r2SCAN+rVV10 run on α-cristobalite SiO2(101) with 4.9 single silanols per nm², band of the torsion of OH bonded to Ge (mixed with the Ge-O stretch of OH bonded to Ge; the higher in wavenumber of 2 such; one mode per cell) at the reacting site after the step Ge-O-H* + Hf(NMe2)4 → Ge-O-Hf(NMe2)3* + HNMe2 (earlier: GeCl4 binds at O-H and loses Cl as HCl, then H2O replaces the grafted group's Cl with OH, releasing HCl (three times)), 1.6 nm² cell (remark: not checked against measurements; the product may have lower forms) finished: per-cell infrared absorption intensity for light polarized normal to the surface = 1.0 km/mol